Simulation summary

Crystal & Symmetry & Case & Functional & Remark & Surface energy [J/m2] \\
\hline
AuPd & Pmma, #51 & (1 0 0) facet, 9.3-Å-thick slab & EAM (force field) & - & 1.20 \\
CoPt3 & Pm-3m & (111) surface, 6.6 Å film & HSE06 & doubtful: it includes the strain energy of another functional's geometry & 1.75 \\
In2Al3P5 & R3m & (11-20) surface, 6.0 Å film & optB88-vdW & doubtful: it includes the strain energy of another functional's geometry & 0.93 \\
BaSiTe₃ & P1̄, #2 & (1 0 0) facet, 11.3-Å-thick slab & PBEsol+D3(BJ) & doubtful: it includes the strain energy of another functional's geometry & 0.34 \\
CrSc₂C₂ & C2/m, #12 & (0 0 1) facet, 11.0-Å-thick slab & MACE-MPA-0 (machine-learned potential) & - & 2.10 \\
SrCu3 & P63/mmc & (10-10) surface, 10.8 Å film & HISS & doubtful: it includes the strain energy of another functional's geometry & 1.06 \\
Al₃Fe₈ & R3̄m, #166 & (101̄1) facet, 6.9-Å-thick slab & EAM (force field) & - & 1.70 \\
AlTi₄ & Imma, #74 & (1 0 0) facet, 6.6-Å-thick slab & HSE06 & doubtful: it includes the strain energy of another functional's geometry & 2.12 \\